First-principles data

crystal, space group, system, theory, substitution energy [eV]
intermetallic Zr3PdCu2Al3, No. 189, "Au incorporated on the Cu sublattice, site fraction 1/12", HSE06, -0.8